According to transition-state theory on rev-vdW-DF2//r2SCAN+rVV10, the reaction O-[C4H12NSi]* + TiCl4 → O-TiCl3* + [C4H12NSi]Cl at a full inhibitor layer of bis(dimethylamino)dimethylsilane (bound by SiMe2(NMe2)2 + H* → SiC4H12N* + C2H7N; 2.1 per nm²) on OH-terminated amorphous SiO₂ (4.1 OH nm⁻²) (1.45 nm² surface unit cell, gas-phase pressure of 10 Pa) (remark: not checked against measurements; one patch of a glass that a learned potential made; the slab has a lower form; with estimated vibrations) has a log10 of the first-order rate constant for reaction of the adsorbed species, in s⁻¹, at 250 °C of -2.4.

At the transition-state theory on HSE06-D3(BJ)//r2SCAN+rVV10 level, the reaction N-H* + Hf(OtBu)4 → N-Hf(OtBu)3* + tBuOH (Hf(OtBu)4 = tetrakis(tert-butoxo)hafnium) at a full inhibitor layer of acetylacetone (enol) (bound by Hacac + NH2* → C5H7O2* + NH3; 3.4 per nm²) on amorphous Si₃N₄ with 4.3×10¹⁴ cm⁻² NH₂ and 4.3×10¹⁴ cm⁻² NH (1.16 nm² surface unit cell, gas-phase pressure of 10 Pa) (remark: not checked against measurements; crowded by its periodic images; from a constrained structure, not a true saddle; its edge-sharing tetrahedra may be unusually reactive; one patch of a glass that a learned potential made; other bonds change too; the slab has a lower form; with estimated vibrations) shows a log10 of the first-order rate constant for reaction of the adsorbed species, in s⁻¹, at 250 °C of -71.3.